Calculated properties

The etch step (*O)3SiF + HCl(g) + NH3(g) → (*O)2SiClF + *OH + NH3(g) (HCl breaking the Si-O back bond, with NH3 as the proton's relay) on α-cristobalite SiO2(101) slab terminated by 4.9 single Si–OH groups per nm² of surface (computational cell spanning 1.63 nm² in the surface plane) was studied in r2SCAN+rVV10, where its zero-point correction to the reaction energy (from the separated reactants to the separated products) equals 0.12 eV.

The etch step *Al + *OH + HCl(g) → *Al-Cl + H2O(g) (HCl turning OH into H2O) on slab of AlN(0001) with H2O on one quarter of the topmost Al atoms and OH on all the others (computational cell spanning 1.00 nm² in the surface plane) was studied in r2SCAN+rVV10 (remark: other bonds change too; the polar slab has an unscreened field; the surface is metastable, as it has a lower form), where its zero-point correction to the reaction energy (from the separated reactants to the separated products) equals 0.04 eV.

The etch step (*As)2(*AsBr)GaBr → the surface without it + GaBr(g) (GaBr leaving; once the site has reacted with 1 Br2) on pristine In0.5Ga0.5As(110) surface (simulation cell with a 1.46 nm² cross-section parallel to the surface) was studied in r2SCAN+rVV10 (remark: the alloy is an ordered stand-in), where its zero-point correction to the reaction energy (to the separated products) equals -0.05 eV.

Within r2SCAN+rVV10, the reaction PH2* + H* → PH* + H2(g) (elimination from an adsorbed fragment; the group's H leaves with the other site's H) at neighbouring atoms of two dimers in one row (Ge-PH2 and Ge-H) on otherwise H-covered Ge(001)-2×1 (2.56 nm² cell) (remark: the path's product lies well above the lowest) is found to have a zero-point correction to the reaction energy (to the separated products) of -0.18 eV.